DFT results

With DFT-PBE, we obtain for a (001)-oriented surface of PdAl (P2₁3) (7.4 Å film) a surface energy of 1.4 J m⁻².
Calculations on a (110)-oriented surface of CrCo (P4/mmm) (3.5 Å film) with MACE-MPA-0 (machine-learned potential) yield a surface energy of 2.6 J m⁻².
With DFT-r2SCAN, we obtain for a (100)-oriented surface of Ni₂TlS₂ (I4/mmm) (7.4 Å film) (remark: doubtful: it includes the strain energy of another functional's geometry) a surface energy of 0.4 J m⁻².
With MACE-MPA-0 (machine-learned potential), we obtain for a (110)-oriented surface of HfSiO₄ (F4̄3m) (11.6 Å film) a surface energy of 1.4 J m⁻².
Calculations on a (010)-oriented surface of W₃Mo₂Si₁₀ (Fmmm) (7.9 Å film) with AM05 (remark: doubtful: it includes the strain energy of another functional's geometry) yield a surface energy of 2.7 J m⁻².
Calculations on a (112̄0)-oriented surface of InAlSb₂ (P3m1) (8.9 Å film) with revPBE (remark: doubtful: it includes the strain energy of another functional's geometry) yield a surface energy of 0.3 J m⁻².
With DFT-PBE, we obtain for a (001)-oriented surface of tetragonal scheelite BiVO₄ (11.6 Å film) (remark: doubtful: it includes the strain energy of another functional's geometry) a surface energy of 0.3 J m⁻².
Calculations on a (110)-oriented surface of half-Heusler NiMnSb (10.3 Å film) with DFT-r2SCAN (remark: doubtful: it includes the strain energy of another functional's geometry) yield a surface energy of 1.3 J m⁻².
With PET-OMAD-S+D3(BJ) (machine-learned potential), we obtain for a (112̄0)-oriented surface of GaAlSb₂ (R3m) (6.5 Å film) a surface energy of 0.8 J m⁻².
With SevenNet-0 (machine-learned potential), we obtain for a (101̄0)-oriented surface of wurtzite ZnS (P6₃mc) (16.2 Å film) a surface energy of 0.4 J m⁻².
With DFT-PBEsol, we obtain for a (010)-oriented surface of AuLiTe₄ (P2/c) (8.8 Å film) a surface energy of 0.3 J m⁻².
With DFT-PBE, we obtain for the (001) surface of BiS2 (C2/m) (13.2 Å film) a surface energy of 0.1 J m⁻².
Calculations on a (100)-oriented surface of SrHfO₃ (Pnma) (8.7 Å film) with r2SCAN+D3(BJ)-ATM yield a surface energy of 1.6 J m⁻².
With DFT-PBEsol, we obtain for a (101)-oriented surface of Pt₂Si (I4/mmm) (6.6 Å film) a surface energy of 1.5 J m⁻².
With DFT-PBE, we obtain for a (111)-oriented surface of LaIn₃ (Pm3̄m) (8.3 Å film) a surface energy of 0.7 J m⁻².
With PET-MAD-S 1.6 (machine-learned potential), we obtain for a (112̄0)-oriented surface of SnGeSTe (R3m) (8.3 Å film) a surface energy of 0.3 J m⁻².
Calculations on the (11-20) surface of WC-type NbN (P-6m2) (8.7 Å film) with MACE-MPA-0 (machine-learned potential) yield a surface energy of 2.4 J m⁻².
Calculations on the (11-20) surface of YAuGe (P63mc) (4.5 Å film) with DFT-r2SCAN (remark: doubtful: it includes the strain energy of another functional's geometry) yield a surface energy of 1.3 J m⁻².
Calculations on a (112̄0)-oriented surface of Li₂BiNbO₆ (R3̄) (5.1 Å film) with DFT (LDA) yield a surface energy of 1.1 J m⁻².
With EAM (force field), we obtain for a (112̄0)-oriented surface of NiFe (R3̄m) (7.4 Å film) a surface energy of 1.9 J m⁻².
With PET-OMAD-S (machine-learned potential), we obtain for a (112̄0)-oriented surface of Si₂CGe (P3m1) (3.4 Å film) a surface energy of 0.6 J m⁻².
With DFT-PBEsol, we obtain for a (110)-oriented surface of NiCuAl₂ (P4/mmm) (6.1 Å film) a surface energy of 1.5 J m⁻².
Calculations on a (111)-oriented surface of L12 PdNi₃ (Pm3̄m) (6.3 Å film) with CHGNet 0.3.0 (machine-learned potential) yield a surface energy of 1.4 J m⁻².
With PET-OMat-S+D3(BJ) (machine-learned potential), we obtain for a (010)-oriented surface of LaAsTe (Pnma) (4.1 Å film) a surface energy of 1.0 J m⁻².
Calculations on the (11-20) surface of Y2Ni2SiTe (R3m) (8.6 Å film) with DFT-PBE (remark: doubtful: it includes the strain energy of another functional's geometry) yield a surface energy of 1.2 J m⁻².
Calculations on a (112̄0)-oriented surface of wurtzite InSb (6.9 Å film) with DFT-r2SCAN yield a surface energy of 0.4 J m⁻².
With PET-MAD-S 1.6+D3(BJ) (machine-learned potential), we obtain for the (001) surface of rock-salt ScN (Fm-3m) (13.5 Å film) a surface energy of 1.8 J m⁻².
With PET-OMat-S (machine-learned potential), we obtain for a (101̄0)-oriented surface of wurtzite MgTe (15.8 Å film) a surface energy of 0.3 J m⁻².
Calculations on the (0001) surface of hcp Y (P63/mmc) (11.1 Å film) with MEAM (force field) yield a surface energy of 1.7 J m⁻².
With PET-OMat-S (machine-learned potential), we obtain for the (11-20) surface of AlGaN2 (P3m1) (7.9 Å film) a surface energy of 2.0 J m⁻².
Calculations on the (100) surface of Li2CrF6 (P42/mnm) (4.6 Å film) with DFT-PBEsol yield a surface energy of 0.8 J m⁻².
Calculations on the (010) surface of Ga3AlAs4 (Cm) (5.9 Å film) with DFT (LDA) yield a surface energy of 0.8 J m⁻².